DFT results

NaErP₂S₆ [P-1], (011) slab; r2SCAN (remark: 4f levels left out); valence band maximum below the vacuum level 6.04 eV
AgHg₂GaSe₄ [I-42m], (001) slab; r2SCAN; valence band maximum below the vacuum level 5.47 eV
SrTeO4 [Pbcn], (010) surface; r2SCAN; valence band maximum below the vacuum level 5.68 eV
Al₂SiO₅ [I4₁/amd], (001) slab; r2SCAN; valence band maximum below the vacuum level 7.16 eV